DFT results

When tetragonal SnAgPd<sub>2</sub> (P4/mmm, tetragonal) is calculated with vdW-DF3-opt2, the heat of formation is -0.3 eV atom⁻¹. We ran DFT-LDA on orthorhombic Ni<sub>4</sub>Y<sub>2</sub>Ge<sub>2</sub>SbAs (Amm2, orthorhombic) (remark: doubtful: it includes the strain energy of another functional's geometry) and found that its heat of formation is -0.8 eV atom⁻¹. When orthorhombic Ba<sub>4</sub>SbCl<sub>5</sub> (Immm, orthorhombic) is calculated with DFT-LDA (remark: doubtful: it includes the strain energy of another functional's geometry), the heat of formation is -2.3 eV atom⁻¹. When tetragonal AgLi<sub>2</sub>PO<sub>4</sub> (I-42m, tetragonal) is calculated with PBEsol+D3(BJ) (remark: doubtful: it includes the strain energy of another functional's geometry), the heat of formation is -2.0 eV atom⁻¹. When Tl2Ga2S3Te (P3m1) is calculated with LAK (remark: doubtful: it includes the strain energy of another functional's geometry), the heat of formation is -0.3 eV atom⁻¹. We ran revTPSS on tetragonal AuIrPdTi (I-4m2, tetragonal) (remark: doubtful: it includes the strain energy of another functional's geometry) and found that its heat of formation is -0.5 eV atom⁻¹. We ran r2SCAN+SOC on trigonal AuPAs (P3m1, trigonal) (remark: doubtful: it includes the strain energy of another functional's geometry) and found that its heat of formation is 0.1 eV atom⁻¹. When Sr2Mg2Zn2Si3Ge (C2) is calculated with r²SCAN, the heat of formation is -0.4 eV atom⁻¹. When monoclinic GaAl<sub>3</sub>Sr<sub>2</sub>S<sub>4</sub>Se<sub>4</sub> (Pm, monoclinic) is calculated with PBEsol+D3(BJ) (remark: doubtful: it includes the strain energy of another functional's geometry), the heat of formation is -1.3 eV atom⁻¹. We ran GGA-PBEsol on orthorhombic HgCu<sub>2</sub>SiS<sub>4</sub> (Pmn2<sub>1</sub>, orthorhombic) and found that its heat of formation is -0.4 eV atom⁻¹. We ran HSE on orthorhombic Pd<sub>2</sub>Mo (Cmcm, orthorhombic) (remark: doubtful: it includes the strain energy of another functional's geometry) and found that its heat of formation is -0.1 eV atom⁻¹. When tetragonal Al<sub>2</sub>ZnZr (P4/mmm, tetragonal) is calculated with HSE, the heat of formation is -0.5 eV atom⁻¹. We ran GGA-PBEsol on trigonal Cu<sub>3</sub>YP<sub>2</sub> (P-3m1, trigonal) and found that its heat of formation is -0.6 eV atom⁻¹. We ran DFT-LDA on tetragonal AlCuPd<sub>2</sub> (P4/mmm, tetragonal) and found that its heat of formation is -0.6 eV atom⁻¹. We ran RPA@r2SCAN on tetragonal AlTiHf<sub>2</sub> (P4/mmm, tetragonal) and found that its heat of formation is -0.2 eV atom⁻¹. When tetragonal Al<sub>4</sub>NP<sub>2</sub>As (P-4m2, tetragonal) is calculated with DFT-LDA (remark: doubtful: it includes the strain energy of another functional's geometry), the heat of formation is -0.6 eV atom⁻¹.